Computed values

compound  symmetry  system  theory  mean isomer shift against Ir metal [mm/s]
CrFe5Ir6  Immm  193Ir Mössbauer spectrum  DFT (r2SCAN)  0.55